DFT results

Crystal; Space group; Functional; Density [g/cm³]; Energy above competing phases [meV/atom]; Cohesive energy [eV/atom]; States at Fermi level [per eV per atom]
orthorhombic Sc3AuO; Imma; DFT (r2SCAN); 6.95; -73; 5.46; 0.24